Computed values

Within PBEsol, V2Ni2Au in P4/mbm is found to have a heat of formation of -0.1 eV/atom.
Within HSE06, Mo15Se19Sn2 in R-3c (-3% (0001) biaxial strain) is found to have a total energy per atom referenced to zero strain of 8.225 meV per atom and a ⟨σ∥⟩ (tension positive) of -2.004 GPa.
Within r2SCAN, AuBi2LaZn in P3m1 (remark: doubtful: the average over energy may be far from the value at the Fermi level itself, and can even change the other way) is found to have an electronic DOS in a window of about ±0.2 eV centered on the Fermi energy of 0.045 states/eV per atom.
Within AM05, Ba3CaSe2Te2 in Imm2 is found to have a reciprocal of the direction-averaged inverse hole effective mass of 0.391 m₀.
A freestanding sheet of ordered SnS0.5Se1.5 was studied in HSE06@PBE (remark: doubtful), where its ionisation energy equals 6.7 eV.
Within r2SCAN, PdRu7Ge4 in P-3m1 is found to have a magnetic moment per atom of 0.1 Bohr magnetons per atom.
Ga5Mn2Sc in I4/mmm (in the ferromagnetic phase) was studied in TM, where its electronic DOS in a window of about ±0.4 eV centered on the Fermi energy equals 0.397 states/eV per atom, its DOS spin polarization near EF equals -13.49 % and its largest atomic spin magnetic moment equals 2.331 μB.
Within HISS, Cr3Ta5 in P4/mmm is found to have an electronic DOS in a window of about ±0.2 eV centered on the Fermi energy of 0.761 states/eV per atom.